1. Sc5N4 (R-3m, #166): DFT-r2SCAN (remark: metallic, and in good metals electrons carry most of the heat) transverse sound velocity 4.72 km/s, mean acoustic wave velocity 5.24 km/s, θD 665 K, κph,min 1.8 W m⁻¹ K⁻¹